Simulation summary

When MgGa2Se3Te (No. 1) (+1.5% uniaxial deformation along [010], cell otherwise fixed) is calculated with DFT (r2SCAN), the E_strain is 0.993 meV atom⁻¹ and the uniaxial stress σ (positive in tension) is 0.770 GPa. We ran DFT (PBEsol) on CsK3AuCl3 (No. 221) (-3% biaxial strain parallel to (111)) and found that its E_strain is 4.022 meV atom⁻¹ and its direction-averaged in-plane stress σip (positive for tension) is -0.621 GPa. We ran rSCAN on Mg2STe (No. 156) ((0001) biaxial strain, ε∥ = +2.25%, ε⊥ = 0) and found that its E_strain is 8.121 meV atom⁻¹ and its direction-averaged in-plane stress σip (positive for tension) is 2.130 GPa. When ScGaAlN3 (No. 156) (+1.5% biaxial strain parallel to (0001)) is calculated with vdW-DF-C09, the E_strain is 7.385 meV atom⁻¹ and the direction-averaged in-plane stress σip (positive for tension) is 7.904 GPa. We ran DFT (PBEsol) on Ga2NAs (No. 156) ((11-20) biaxial strain, ε∥ = +1.5%, ε⊥ = 0) and found that its E_strain is 5.036 meV atom⁻¹ and its direction-averaged in-plane stress σip (positive for tension) is 3.276 GPa. When Zn3S2Se (No. 119) ((100) biaxial strain, ε∥ = -1.5%, ε⊥ = 0) is calculated with Stillinger-Weber (force field), the E_strain is 5.887 meV atom⁻¹ and the direction-averaged in-plane stress σip (positive for tension) is -3.177 GPa. When YTlSe2 (No. 194) (+2% biaxial strain parallel to (0001)) is calculated with DFT (r2SCAN), the E_strain is 5.803 meV atom⁻¹ and the direction-averaged in-plane stress σip (positive for tension) is 1.559 GPa. When ZrGeO4 (Cmmm) (+1.5% biaxial strain in the (001) plane) is calculated with GAM, the E_strain is 4.232 meV atom⁻¹ and the direction-averaged in-plane stress σip (positive for tension) is 4.376 GPa. We ran SG4 on SrSi2-type barium silicide (-1% biaxial strain parallel to (111)) and found that its E_strain is 2.220 meV atom⁻¹ and its direction-averaged in-plane stress σip (positive for tension) is -1.436 GPa. We ran PET-OMat-S+D3(BJ) (machine-learned potential) on orthorhombic antimony(III) sulfide ((001) biaxial strain, ε∥ = +4.5%, ε⊥ = 0) and found that its E_strain is 21.14 meV atom⁻¹ and its direction-averaged in-plane stress σip (positive for tension) is 2.879 GPa. We ran rev-vdW-DF2 on boron nitride (No. 42) (-2% biaxial strain parallel to (010)) (remark: doubtful: two programs disagree under rev-vdW-DF2) and found that its E_strain is 25.71 meV atom⁻¹. We ran BEEF-vdW on BeCd3S2Se2 (No. 160) ((10-10) biaxial strain, ε∥ = +1%, ε⊥ = 0) and found that its E_strain is 1.450 meV atom⁻¹ and its direction-averaged in-plane stress σip (positive for tension) is 1.169 GPa. When Ba2Mg2SeS3 (No. 25) (+2% uniaxial deformation along [001], cell otherwise fixed) is calculated with DFT (PBEsol), the E_strain is 2.925 meV atom⁻¹ and the uniaxial stress σ (positive in tension) is 1.789 GPa. When TiGeO4 (No. 65) (-1.5% [001] uniaxial strain) is calculated with DFT (r2SCAN), the E_strain is 3.123 meV atom⁻¹ and the uniaxial stress σ (positive in tension) is -6.794 GPa. When rh-indium sesquioxide (-1.5% biaxial strain parallel to (11-20)) is calculated with DFT-LDA, the E_strain is 4.488 meV atom⁻¹ and the direction-averaged in-plane stress σip (positive for tension) is -3.888 GPa. We ran Stillinger-Weber (force field) on CdZnSeTe (No. 25) (+2% biaxial strain parallel to (001)) and found that its E_strain is 5.061 meV atom⁻¹ and its direction-averaged in-plane stress σip (positive for tension) is 1.436 GPa.